{"compound": "alpha-arsenic selenide", "system": "substitutional Ir on the As site, 4e site, 3-fold Se coordination, ⟨d⟩ = 2.43 Å", "method": "r2SCAN+rVV10 with HSE06 band edges", "remark": "a lower state may be missing; a charge may not be stable; a further charge may be stable", "lowest stable charge state [e]": -3}
{"compound": "CaMgSi2O6 with an amorphous structure", "system": "reaction Si-O + HF → Si-F + H-O of one molecule with one Si-O bond, at a 1.67 Å scissile bond chosen as representative, where the attacked silicon has 4 O ligands and the leaving oxygen binds 2 Si and 1 Ca at 88° and 111° to the bond", "method": "transition-state theory on r2SCAN+rVV10", "remark": "not checked against measurements; a learned potential made the glass; other bonds change too; may be several orders of magnitude too high; the search is unsure in glasses with a metal; rough, as the saddle's unstable mode wasn't resolved; no tunnelling or back reaction", "reaction rate per bond at 25 °C in equilibrium with a gas reservoir at 1 bar (log10 of the value in s⁻¹)": -8.7}
{"compound": "dissociation of adsorbed CH3CH2OH into adsorbed CH3CH2O and H on PF3-precovered Rh(111) (3.0 PF3 per nm²)", "system": "slab area 1.01 × 10⁻¹⁴ cm² per cell", "method": "harmonic transition-state theory on optB88-vdW//rev-vdW-DF2", "remark": "the same calculation in rev-vdW-DF2 missed its lab check on clean surfaces' barriers", "base-10 logarithm of the forward reaction rate constant in s⁻¹ at 200 °C": 5.9, "base-10 logarithm of the forward reaction rate constant in s⁻¹ at 300 °C": 7.2, "base-10 logarithm of the forward reaction rate constant in s⁻¹ at 400 °C": 8.1, "log10 k_b (s⁻¹ per site, unit coverages) at 300 °C": 5.4}
{"compound": "an extra Mn atom in hydrogenated amorphous silicon carbonitride (SiCN:H) with 39% H", "system": "Fermi level at mid-gap", "method": "DD-PBE0 on r2SCAN geometries", "remark": "not checked against measurements; the glass is a bond-switching model; no lower charge was tried", "ground-state charge state [e]": 0.00}